Computed values

With PBE0, we obtain for Ga2InP3 (P3m1) a calculated minimum direct band gap of 2.351 eV.